When MgZr6Bi2 in P-62m, No. 189 is calculated with DFT (PBEsol), the formation energy from the elements is -0.2 eV per atom.

When aluminum substituting for zinc (next to 4 Au and 4 Zn) in ZrAuZn2 in F-43m, No. 216 (1/16 substitution) is calculated with hybrid DFT (HSE06) (remark: doubtful: it includes the strain energy of another functional's geometry), the substitutional energy is 0.0 eV.

We ran PET-MAD-S 1.6 (machine-learned potential) on ScTi4Rh5 in P4/mmm, No. 123 and found that its atomic volume is 15 Å³/atom.

When a neutral In vacancy (next to 3 N) in In5N2PAs2 in Imm2 (30-atom cell, from the pure elements) is calculated with hybrid DFT (HSE06) (remark: doubtful: it includes the strain energy of another functional's geometry), the energy of formation is 4.9 eV.

When gold substituting for platinum (site 1 of 5) in VPt14Zn in P4/mmm, No. 123 (1/28 substitution) is calculated with DFT (PBEsol), the electronic DOS in a window of about ±0.4 eV centered on the Fermi energy is 0.999 states/eV per atom.

We ran MACE-MPA-0 (machine-learned potential) on the (101) facet of BaIn2Te4 in P4/nbm, No. 125 (10.9 Å thick film) and found that its surface energy is 0.3 J m-2.

When tin substituting for gallium in GaAl2AsSb2 in I-4m2, No. 119 (1/5 substitution) is calculated with DFT (PBEsol), the substitutional energy is 1.1 eV.

We ran DFT (LDA) on silver substituting for palladium (13-fold site) in Pd3Ge in I4/mcm, No. 140 (1/24 substitution) (remark: doubtful: it includes the strain energy of another functional's geometry) and found that its substitutional energy is 0.7 eV.

We ran DFT (r2SCAN) on the (10-11) facet of Ca5Pb3 in P63/mcm, No. 193 (7.8 Å thick film) and found that its mean nearest-neighbour distance is 3.196 Å, its film thickness (nucleus to nucleus) is 7.503 Å and its smallest interatomic separation is 3.038 Å.

When Pb substituting for Cu in K2CuNbS4 in Fddd (1 in 4) is calculated with optB86b-vdW, the total spin magnetic moment of the cell is 1.002 μ_B and the highest spin magnetic moment among all atomic sites is 0.333 μ_B.

We ran r²SCAN+SOC on the (010) facet of copper germanium telluride (Cu2GeTe3) in Imm2, No. 44 (12.6 Å thick film) and found that its electronic DOS in a window of about ±0.2 eV centered on the Fermi energy is 0.153 states/eV per atom.

We ran DFT (LDA) on the (100) facet of In4AlP4Sb in Imm2, No. 44 (8.4 Å thick film) and found that its VBM depth below vacuum is 4.8 eV.